First-principles data

- SrSbAsO6 (No. 149): HSE06 calculated electronic band gap 5.06 eV